First-principles data

According to DFT (PBEsol), orthorhombic Cd3SeTe2 in Imm2 (+1.5% equibiaxial strain in (001)) has a hole effective mass mh* harmonically averaged over directions of 0.123 m0, an energy difference ΔE with respect to the unstrained lattice of 1.630 meV/atom and a direction-averaged in-plane stress σip (positive for tension) of 0.588 GPa.